Calculated properties

compound & symmetry & case & theory & remark & lowest optical phonon at the zone centre (negative if imaginary) [cm⁻¹] \\
\hline
Fe2Ru9Cu & P4/mmm & - & PET-OMat-S (machine-learned potential) & - & 94.35 \\
TaRhAu & I4mm, #107 & - & MACE-MPA-0 (machine-learned potential) & - & 112.5 \\
TaRhCu$_{2}$ & Pmmn, #59 & - & SevenNet-l3i5 (machine-learned potential) & - & 65.85 \\
Li2NiIn & F-43m & - & GGA-PBEsol & - & 160.9 \\
TaNb$_{2}$W$_{4}$Ti & R-3m, #166 & - & MACE-MPA-0 (machine-learned potential) & - & 111.0 \\
Ag$_{7}$Ga$_{3}$ & C2/m, #12 & - & SevenNet-0 (machine-learned potential) & - & 24.02 \\
C3H9ISn & P21/m & at 1.5 GPa & PET-OMAD-S+D3(BJ) (machine-learned potential) & - & -145.5 \\
SrMgZnSb$_{2}$ & Cmc2$_{1}$, #36 & - & PET-MAD-S 1.6 (machine-learned potential) & - & 55.60 \\
Ta3Cd2 & I4/mmm & - & MACE-MPA-0 (machine-learned potential) & doubtful: it relaxed to a cell whose proportions differ from the given one's by over 8% & 65.65 \\
Y$_{2}$WMoSi$_{2}$C & Cm, #8 & - & PET-OMAD-S (machine-learned potential) & - & 139.5 \\
Al$_{8}$P$_{7}$As & Fmm2, #42 & - & GFN1-xTB (tight binding) & - & 91.71 \\
InAl$_{4}$As$_{4}$Sb & R3m, #160 & - & MACE-MPA-0 (machine-learned potential) & - & 36.92 \\